First-principles data

SrBi2TiO6 in R32 | AM05 | orientationally averaged effective hole mass (harmonic average): 0.552 m0
Li₂NbAsO₆ in R3, -1.5% uniaxial strain along [0001] | PBEsol (remark: doubtful) | orientationally averaged effective hole mass (harmonic average): 3.106 m0
CsCNSe in Pnma | PBEsol (remark: doubtful) | orientationally averaged effective hole mass (harmonic average): 2.381 m0
Tl9Sb2AsS9 in P3m1, +1% biaxial strain in the (11-20) plane | RPBE (remark: doubtful) | orientationally averaged effective hole mass (harmonic average): 0.558 m0
CdInAlO₄ in R3m | PBE+D3(BJ) | orientationally averaged effective hole mass (harmonic average): 2.588 m0
Pb₂ZrHfO₆ in P4mm | LDA | orientationally averaged effective hole mass (harmonic average): 0.561 m0
MoSeTe in P6̄m2 | LDA (remark: doubtful) | orientationally averaged effective hole mass (harmonic average): 0.927 m0
PbO, sheet | PBE | orientationally averaged effective hole mass (harmonic average): 1.714 m0
HfZr₃O₈ in P4̄m2, +1.6% biaxial strain in the (001) plane, other dimensions held | PW91 (remark: doubtful) | orientationally averaged effective hole mass (harmonic average): 1.450 m0
Hf2Sn2SeS7 in P1 | PBE (remark: doubtful: the gap is so narrow that the bands may be inverted) | orientationally averaged effective hole mass (harmonic average): 0.469 m0
GaAlPSb in Pmm2 | PBEsol (remark: doubtful: the gap is so narrow that the bands may be inverted) | orientationally averaged effective hole mass (harmonic average): 0.147 m0
Ga₄TeSeS₂, nanosheet | LDA | orientationally averaged effective hole mass (harmonic average): 0.209 m0
Bi₂Sb₂S₃Se₃ in R3m, at 1 GPa | r²SCAN | orientationally averaged effective hole mass (harmonic average): 0.232 m0
Li₂GaAlO₄ in C2/m, -1% biaxial strain in the (001) plane | PBE+D3 | orientationally averaged effective hole mass (harmonic average): 1.117 m0 | strain-induced change in total energy: 1.562 meV per atom | average in-plane stress (tensile positive): -2.910 GPa
Ga₇AlP₈ in P4̄m2, +2.4% biaxial strain in the (001) plane | PBEsol+D3(BJ) | orientationally averaged effective hole mass (harmonic average): 0.212 m0
Ga5P2As2Sb in I-4m2 | PBE (remark: doubtful: the gap is so narrow that the bands may be inverted) | orientationally averaged effective hole mass (harmonic average): 0.061 m0
MgPbO₂ in P4/nmm | PBE | orientationally averaged effective hole mass (harmonic average): 1.028 m0
LuSiGeNbO₈ in I4̄m2 | PBE | orientationally averaged effective hole mass (harmonic average): 4.610 m0
ScGaAl2O6 in Cm | PBEsol (remark: doubtful) | orientationally averaged effective hole mass (harmonic average): 2.494 m0
PbMg₅S₃Se₃ in Cm, at 4 GPa | MS2 (remark: doubtful) | orientationally averaged effective hole mass (harmonic average): 1.298 m0
HfTiO₄ (hafnium titanate) in I4₁md, +1.5% biaxial strain in the (001) plane | LDA | orientationally averaged effective hole mass (harmonic average): 2.577 m0 | strain-induced change in total energy: 6.120 meV per atom | average in-plane stress (tensile positive): 5.679 GPa
MgCd₂ZnS₄ in Pm, -1.2% biaxial strain in the (001) plane | PBEsol | orientationally averaged effective hole mass (harmonic average): 0.455 m0 | strain-induced change in total energy: 1.838 meV per atom | average in-plane stress (tensile positive): -1.079 GPa
Zn₅S₃SeTe in C222₁ | PBEsol | orientationally averaged effective hole mass (harmonic average): 0.368 m0 | ΔE vs. Imm2 order: -1.850 meV per atom
HfGe3O8 in C2/m | mBJ | orientationally averaged effective hole mass (harmonic average): 1.775 m0